Computed values

Q: What does r2SCAN, averaged at 300 K, over all directions give for Ca2BeN2 (I4/mmm)?
A: The direction-averaged hole mass is 1.12 m_0.

Q: What does r2SCAN+rVV10, averaged at 300 K give for HfGeO4 (I41/a)?
A: The direction-averaged hole mass is 3.32 m_0.

Task: estimate the r2SCAN, averaged at 300 K, over all directions result for RaSiO3 (Pm-3m).
Answer: direction-averaged hole mass 1.23 m_0

Task: estimate the r2SCAN+rVV10, averaged at 300 K result for RbTlSiS3 (C2/m).
Answer: direction-averaged hole mass 1.12 m_0

Q: What does r2SCAN+rVV10, averaged at 300 K give for TiSn2O4 (P42/mbc)?
A: The direction-averaged hole mass is 1.14 m_0.